First-principles data

LDA gives NbVB6 (Cm, no. 8) (constrained to the MnVB6 lattice) a calculated band gap of 0.00 eV. r2SCAN predicts that ZrPdCuIn (P42/mmc) has a calculated band gap of 0.00 eV. evGW0@r2SCAN gives Mg2CdZnTe4 (Cm, no. 8) a calculated band gap of 2.80 eV. HSE06+D3(BJ) predicts that C6H2B2Cl2S4 (P-1, no. 2) has a calculated band gap of 4.01 eV.